Calculated properties

Compound  Case  Functional  Remark  Transition-state level, with the zero of energy at the separated reactants [eV]  Barrier height measured from the adsorbed state [eV]  ΔE_TS, inhibited minus uninhibited surface, each at its best site [eV]  Reaction energy before product desorption, relative to the separated reactants [eV]
amorphous SiO₂ with 4.1 OH/nm²  reaction O-H* + Ru(tmm)(CO)3 → O-Ru(CO)3(tmm·H)* (Ru(tmm)(CO)3 = tricarbonyl(trimethylenemethane)ruthenium) at a full inhibitor layer of acetic acid (bound by AcOH + OH* → C2H3O2* + H2O; 3.4 per nm²), less one molecule per cell,, 1.45 nm² supercell  HSE06-D3(BJ)//r2SCAN+rVV10  not checked against measurements; one patch of a glass that a learned potential made; the slab has a lower form  0.77  1.42  0.65  -0.39